Simulation summary

formula; case; theory; remark; ΔE_sw (switching barrier) [meV per formula unit]; energy of the switched state relative to the initial state, with the dopant sites unchanged [meV per formula unit]; P_s along c (ΔP/2) [μC cm⁻²]
polar orthorhombic Hf0.75Zr0.25O2 (S.G. 29, Pca21), 6.25% O site vacancies, uncompensated; 0 GPa, one Hf24Zr8O60 quasirandom supercell, spatially uniform +P to −P switching, cross-plane oxygen motion through Pbcm; DFT (PBEsol); not checked against measurements; 118.5; 7.1; 64.3